| Crystal | System | Method | Remark | Result |
|---|---|---|---|---|
| Ga + Ta system (two neutral atoms in free space) | lowest electronic state found, unrestricted calculation | scalar-relativistic CCSD(T) | unlike r2SCAN's | net number of unpaired electrons at 1.6 Å 0.00; net number of unpaired electrons at 2 Å 0.00; net number of unpaired electrons at 2.2 Å 4 |
| CoCp(CO)2 adsorbed on bare bixbyite Y2O3(111) | coverage 0.52 per nm², intact | HSE06-D3//r²SCAN+rVV10 | not checked against measurements | adsorption energy, negative when adsorption is favourable -2.18 eV |
| gaseous Al(allyl)Me2 | name: (allyl)dimethylaluminium | PBE0-D3(BJ)//ωB97X-D3(BJ) | not checked against measurements; the ion is at best metastable | electron affinity E(optimized neutral) − E(optimized anion) 0.02 eV; vertical photodetachment energy of the anion 0.94 eV |
| dried amorphous SiO2, with strained, exposed Si and 1.4 free OH per nm² | Cl atom (in ClF; bonded to F, and to O of the surface) of reacted ClF3 (split into ClFO (with O from the slab, with no bond to the surface) and 2 × F (on Si)), coverage 0.69 per nm² | PBEsol ΔSCF on r²SCAN+rVV10 geometries | not checked against measurements; one small patch, and a learned potential made the glass; the surface is metastable, as it has a lower form; other products may be lower; less sure, as electrons probably drifted into a level that the hole pulls down | shift in Cl 2p3/2 core ionisation energy relative to chlorine attached to 3 F in ClF3 gas -2.33 eV |
| amorphous In-Ga-Zn-O (In:Ga:Zn = 1:1:4) | Zn atom (with a share of the trapped electrons; neighbours O at 1.97, 2.02 and 2.14 Å; nearest metal Zn at 2.55 Å; 1.67 Å from the defect) at an O vacancy (charge 0; the missing O was bonded to 4 Zn; nearest metals Zn at 1.7 Å, Zn at 1.9 Å, Zn at 1.9 Å, Zn at 3.0 Å and In at 3.4 Å) | LAK on r²SCAN geometries | such values missed their lab check; a learned potential made the glass | ⁶⁷Zn NQCC (C_Q) 23.5 MHz; EFG tensor asymmetry 0.49 |
| hydrogenated amorphous silicon nitride (SiN:H) with 20% H (modelled as Si44N62H26) | reaction Si-H + H2S → Si-SH + H2 of one molecule with one Si-H bond, at one 1.48 Å bond picked for a low transition state, with the attacked Si bonded to 1 H and 3 N, and the leaving H to 1 Si | r²SCAN on r²SCAN+rVV10 geometries | the same calculation in r2SCAN+rVV10 missed its lab check on reaction energies; the glass is a bond-switching model; other bonds change too | reaction energy E_rxn (w.r.t. the isolated molecule and bare glass, by-product outgassed, negative if downhill) -0.28 eV |
| O-site vacancy in a low-density amorphous InGaZnO4 model (5.24 g/cm³) | site average, O bonded to 1×In + 2×Ga | r²SCAN | a learned potential made the glass; not checked against measurements | ΔE relative to the O-site average, q = +2 0.28 eV |
| hydroxylated ZnO (wurtzite) (0001), 5.6 bridging OH/nm^2 | reaction O-H* + SiH2Cl2 → O-SiH2Cl* + HCl (first ligand exchange), in-plane supercell area 1.08 nm² | RPBE//r²SCAN+rVV10 | r2SCAN+rVV10 missed its lab check on barriers; a more strongly bound state lies off this path; the polar slab has an unscreened field; the products lie above the transition state; the saddle covers only part of the step | surface reaction barrier from the adsorbed reactant, E_act 0.26 eV |